Simulation summary

Compound; Symmetry; Method; Result
rhombohedral AuBa2N; R3m, rhombohedral; MS-B86bl; theoretical minimum vertical band gap 0.978 eV
W2Ta2C3; C2/m; EV93; theoretical VBM–CBM gap 0.00 eV